Crystal, Symmetry, System, Method, Remark, ³³S HFC tensor principal component (smallest in magnitude) [MHz], Sulfur-33 hyperfine interaction principal value of second-largest magnitude [MHz], Largest-magnitude principal value of the ³³S hyperfine tensor [MHz]
zinc-blende GaAs, F-43m, "Ga on As's site next to S on As's site, charge 0, spin 1/2, about C1 symmetry, nucleus: S with 4 Ga at 2.43 to 2.52 Å, part of the defect, 4.06 Å from the atom with the most spin", HSE06, sensitive to the k-mesh; the isotropic part lacks core polarization, -1.14, -1.52, -1.75
monoclinic HfO2, -, "pair made of strontium on the hafnium site and sulfur on the oxygen site, charge +1, spin 1/2, on the O site with 3 Hf at a mean 2.08 Å, about C1 symmetry, nucleus: S with 2 O at 1.66 to 2.03 Å, 3 Hf at 2.49 to 3.31 Å and 1 Sr at 2.74 Å, part of the defect and with the most spin", HSE06, this charge is never the stable one; the isotropic part lacks core polarization, 152, 160, 311